## Cs₂CaPuCl₆ in Fm-3m
r2SCAN+rVV10 results
electron density-of-states effective mass: 0.56 mₑ
electron effective density of states (Nc) at 300 K: 1.1e+19 cm⁻³
energy separation to the next conduction band of the same spin: 0.00 eV
separation between Ec↑ and Ec↓: 0.12 eV
effective mass (holes): 41 mₑ
m*_DOS,h: 22 mₑ

## C6H2Ag2N2O4 in P43
r2SCAN+rVV10 results
ΔHf: -0.4 eV atom⁻¹